First-principles data

A Mo substitutional on Al (MoAl) in aluminum nitride (charge -1, spin 2, about C1 symmetry, nucleus: Al with 4 N at 1.82 to 1.91 Å, 3.11 Å from the atom with the most spin) was studied in DD-PBE0 on HSE06 geometries, where its e²qQ/h of ²⁷Al equals -5.01 MHz and its ∫(ρ↑ − ρ↓) dV over the atom's Voronoi cell equals 0.051 electrons.